Calculated properties

When a two-dimensional structure of TaS2 (isotropic in-plane strain of +2%) is calculated with CHGNet 0.3.0 (machine-learned potential), the strain energy is 6.702 meV per atom and the average in-plane stress (tensile positive) is 1.618 N/m.
When fluorite-type NiSi2 (under biaxial strain of +1% in the (001) plane) is calculated with GFN1-xTB (tight binding), the strain energy is -0.044 meV per atom and the mean biaxial stress (tension positive) is 0.073 GPa.